Calculated properties

CH3 on CoSi(100), Co/Si-terminated, precovered with EtCp at 1.9 nm⁻², cell cross-section 1.56 nm^2 / r2SCAN+rVV10//rev-vdW-DF2 (remark: the same calculation in rev-vdW-DF2 missed its lab check on clean surfaces; the slab's lower magnetic state isn't used) / binding energy to the surface (negative if bound) -2.17 eV
α-cristobalite SiO2(101) with 4.9 single silanols per nm², band of the C-C stretch of CH bonded to two C and Hf (mixed with the bend of CH bonded to two C and Hf; the higher in wavenumber of 2 such; 4 modes per cell) at the reacting site after the step O-H* + HfCp2Cl2 → O-Hf(C5H5)2Cl* + HCl, 1.6 nm² cell / rev-vdW-DF2 (remark: such values missed their lab check in r2SCAN+rVV10; the product may have lower forms) / intensity-weighted band centre (harmonic) 1365 cm-1
single interstitial Mo atom in a-Al3O3N, +2 charge state, Fermi level at the middle of the gap, averaged over supercells using the most stable site in each / PBEsol on r2SCAN geometries (remark: not checked against measurements; a learned potential made the glass) / dissolution energy relative to bulk Mo 3.54 eV / solution energy relative to an isolated Mo atom -3.58 eV
TaAl3 (I4/mmm, no. 139), D0₂₂, P = 8 GPa / r2SCAN meta-GGA / cell parameter a 3.770 Å / unit-cell parameter c 8.349 Å
missing O atom near the interface of amorphous Y2O3 with amorphous SiO2, at a depth of 1.7 Å in amorphous Y2O3 from interface 1, 4-fold coordinated by Y / r2SCAN meta-GGA (remark: one site in one model; not converged with the cell's size; a lower structure may be missing; the same calculation in HSE06 missed its lab check) / defect effective U parameter centered on charge state +1 -0.28 eV
H/Si0.5Ge0.5(100)-(2×1) at a coverage of one H on each dimer atom, etch step (*Si)2Si(OH)2 + H2O(g) + H2O(g) → (*Si)Si(OH)3 + *SiH + H2O(g) (H2O breaking the Si-Si back bond, with a second H2O as the proton's relay; once the site has reacted with 1 H2O), Si site with initial bond lengths Si–O 1.64 and 1.65 Å, Si–Si 2.36 and 2.36 Å, cleavage of the 2.36 Å bond, 1.22 nm² surface cell / transition-state theory on RPBE//r2SCAN+rVV10 (remark: r2SCAN+rVV10 missed its lab check on barriers; one random arrangement of the alloy) / log10 of the elementary-step rate constant in s⁻¹ from the adsorbed state at T = 25 °C -19.4 / log10 of the elementary-step rate constant in s⁻¹ from the adsorbed state at T = 250 °C -6.3 / log10 of the elementary-step rate constant in s⁻¹ from the adsorbed state at T = 600 °C 0.5
rutile MgF2 (P42/mnm), interstitial Ar / r2SCAN meta-GGA (remark: this charge state isn't settled) / QTAIM charge of the Ar atom with the defect in the +2 charge state 0.39 e
bare Pt(111), reaction OH* → O* + H* (ligand's decomposition on a metal; following H2O → OH* + H), 1.07 nm² cell / transition-state theory on r2SCAN+rVV10 (remark: not checked against measurements; its electronic state is in doubt) / log10 of the rate constant in s⁻¹ at 100 °C 0.5 / log10 of the rate constant in s⁻¹ at 200 °C 3.1 / log10 of the rate constant in s⁻¹ at 300 °C 4.9 / log10 of the rate constant in s⁻¹ at 400 °C 6.1
PtCl2(CO)2(ads) → PtCl(CO)2(ads) + Cl(ads) on Si-terminated PtSi(011), axes b < a < c, at an Pt precoverage of 17.7 nm⁻², cell cross-section 1.58 nm^2 / harmonic transition-state theory on r2SCAN+rVV10//rev-vdW-DF2 (remark: the same calculation in rev-vdW-DF2 missed its lab check on clean surfaces' barriers; the surface itself rearranges; an adsorbed state may be short-lived; may be too fast, as any rise to the separated fragments isn't counted) / base-10 logarithm of the forward reaction rate constant in s⁻¹ at 200 °C 9.9 / base-10 logarithm of the forward reaction rate constant in s⁻¹ at 300 °C 10.3 / base-10 logarithm of the forward reaction rate constant in s⁻¹ at 400 °C 10.6
hydroxyl-terminated monoclinic HfO2(-111) with 2.3 terminal and 2.3 bridged OH per nm², band of the bend of OH bonded to Hf and Zr (mixed with the Zr-O stretch of OH bonded to Hf and Zr; symmetric Hf-O stretch of OH bonded to two Hf; the lower in wavenumber of 2 such; one mode per cell) at the reacting site after the step O-H* + ZrCl4 → O-ZrCl3* + HCl, supercell cross-section 1.3 nm² / GGA-PBEsol (remark: such values missed their lab check in r2SCAN+rVV10; the product may have lower forms; less sure, as it couples to atoms that were held) / ω_harm 471 cm-1
O vacancy near the SiO2/Al0.25Ga0.75N interface, polar faces of Al0.25Ga0.75N, 3.0 Å into the amorphous SiO2 from interface 1, the metal face, (0001), of Al0.25Ga0.75N against SiO2, total charge 0, reaction: Si-Si + H2 → Si-H + H-Si / HSE06 hybrid DFT (remark: one path at one site in one model; an end point may not be fully relaxed; not checked against measurements) / E_IS relative to neutral site + H2(g) 0.76 eV / energy of the transition state with respect to the neutral site plus free H2 1.37 eV / final-state energy relative to the isolated neutral site and gas-phase H2 -0.56 eV
Cu(hfac)(vtms) adsorbed on Al-terminated θ-CuAl2(001) precovered with 13.7 H per nm², 1.83 nm² cell, hfac: hexafluoroacetylacetonate, vtms: vinyltrimethylsilane, SiC5H12 / rev-vdW-DF2 (remark: this method missed its lab check on clean surfaces; the surface itself rearranges; the layer rearranges into a higher form than its reference, and a lower one may exist; it may split as it lands; may include a further rebuilding of the surface; it binds differently on the clean surface) / change in adsorbate binding energy from the clean surface (positive = weakened, negative = strengthened) 0.67 eV
wurtzite AlN (P63mc), Ge on Al's site next to a vacancy of N, net spin 0 μB at charge +2 and 1 μB at charge +1 / HISS / configuration coordinate displacement ΔQ for the +2/+1 transition 2.82 amu^½ Å / largest shift in atomic position between the relaxed +2 and +1 charge states 0.38 Å
TaN (P-6m2, no. 187), (10-10) cleavage through a layer of substitutional Cr on Ta sites, WC-type structure, 2.95 Cr per nm² or 1 per 4 primitive cells of the plane, charge-neutral cell, cleaved between atomic planes 1.70 Å apart into N- and Ta-terminated sides, with Cr on the relaxed Ta-terminated side / r2SCAN meta-GGA (remark: r2SCAN probably overstates the clean faces' magnetism) / Bader charge on Cr 1.19 e / shortest Cr-N interatomic distance 2.072 Å / z(Cr) − z(topmost host atom) -0.29 Å / μ(Cr) 2.58 μB
GaN, cadmium–fluorine defect pair (Cd(Ga)–F(i)), minimum-energy configuration at every charge state / r2SCAN meta-GGA (remark: the pair may not be bound; not checked against measurements) / (-1/-2) CTL above the VBM 0.82 eV / pressure dependence of the (-1/-2) level above E_V, d(E_T − E_V)/dP 5 meV/GPa / pressure coefficient of the depth of the (-1/-2) charge transition level below the conduction band edge 30 meV/GPa
amorphous Zn2SiO4 network, reaction Zn-O + CH3OH → Zn-OCH3 + H-O of one molecule with one Zn-O bond, zinc–oxygen bond of 2.11 Å taken as representative, attacked zinc with 4 O neighbours, leaving oxygen bonded to 1 Si and 3 Zn at 83°, 85° and 125° to the bond, in the product / r2SCAN+rVV10 (remark: a learned potential made the glass; other bonds change too) / Bader effective charge of the Zn being attacked 1.40 e / leaving O Bader charge -1.50 e / AIM charge on the oxygen atom from the reactant molecule -1.24 e / q_Bader(transferred H) 0.67 e
OsAl (Pm-3m, no. 221), titanium diffusion by exchange with a vacancy, on the Al sublattice, in a pair with one Al vacancy / RPBE on r2SCAN geometries (remark: not checked against measurements; in the lowest pair an atom of Os has filled the Al vacancy and left its own site empty) / vacancy–solute binding energy, positive for attraction -0.03 eV
aqueous cleavage of the Si-C bond of SiF3-CH=CH2 (a cluster model of a low-k film, as made or after a plasma) by HF, with 3 extra explicit water molecules and 1 M etchant, via an associative route / B3LYP-D4/C-PCM (remark: this method missed its lab check) / increase in Gibbs energy at 25 °C across the pair of points setting the barrier in ωB97M-V 111.3 kJ mol⁻¹
CH3CH2CH2N(CH3)CH3 adsorbed on Ni/Si-terminated NiSi(010) (axes b < a < c) / r2SCAN+rVV10//rev-vdW-DF2 (remark: the same calculation in rev-vdW-DF2 missed its lab check) / binding energy to the surface (negative if bound) -1.52 eV / formation energy w.r.t. CH4(g) + NH3(g) + H2(g) 2.82 eV
amorphous In-Ga-Zn oxide (In:Ga:Zn = 2:1:2), metal with a share of the trapped electrons at interstitial H (charge -1; with two electrons trapped on metals) / LAK ΔSCF on r2SCAN geometries (remark: not checked against measurements; a learned potential made the glass; some sites may ionize in a larger cell; most sites include a lasting rearrangement of the glass; most sites are probably less stable than at charge +1) / 1σ spread of the Ga 2p core-level binding-energy shift over 4 sites where that atom is Ga 0.28 eV
bare β-Si3N4 (10-10) surface, surface N atom (bonded to 3 Si, and to Al of the adsorbate; 0.1 Å below the adsorbate-free surface's top heavy atom) beside reacted AlMe3 (split into CH3Al (on N) and 2 × CH3 (on Si)), areal coverage of 0.76 per square nanometer / PBEsol ΔSCF on r2SCAN+rVV10 geometries (remark: its lab check passed, but had no case like this; other products may be lower) / N 1s core-level binding energy (CLBE, from the surface's pre-adsorption vacuum level, aligned to one measured peak) 404.30 eV / XPS chemical shift of N 1s from the substrate component 0.64 eV
Sc-doped Σ3 (110) twist grain boundary of bcc Mo, solute in place of Mo, solute density per area 1.19 nm⁻² / LAK + Landauer transport (remark: the same calculation in r2SCAN missed its lab check on pure metals' clean boundaries; the solute hardly binds there; the solute's site lies off the boundary plane; the solute changed the boundary's structure; may not be converged) / solute-induced increase in specific grain boundary resistance 0.133 fΩ m² / Sharvin-corrected specific resistance 0.925 fΩ m² / mean reflection coefficient for electrons 50.7 % / conductance per area from the Landauer formula 0.5482 ×10¹⁵ S/m²
NbN (P-6m2, no. 187), palladium dopant on a nitrogen site, element-rich limits at μ_i = μ_i(pure element) or where a vacancy formation energy reaches zero, other compounds neglected / optB86b-vdW on r2SCAN geometries (remark: not checked against measurements) / Pd impurity formation energy in the Nb-rich limit, referenced to bulk Pd 6.50 eV / Pd impurity formation energy in the N-rich limit, referenced to bulk Pd 9.17 eV
amorphous phase of In-Ga-Zn-O with 5:1:6 cation stoichiometry, O atom (bonded to 2 In and 2 Zn; 3.04 Å from the defect) at an O vacancy holding two H (charge +2; as one H on metal and a hydroxyl; the missing O was bonded to 4 Zn; nearest metals Zn at 1.9 Å, Zn at 1.9 Å, Zn at 2.0 Å, Zn at 2.0 Å and Ga at 3.6 Å) / r2SCAN meta-GGA (remark: such values missed their lab check; a learned potential made the glass) / ¹⁷O quadrupolar coupling constant C_Q -1.57 MHz / asymmetry parameter of the nuclear quadrupole interaction 0.71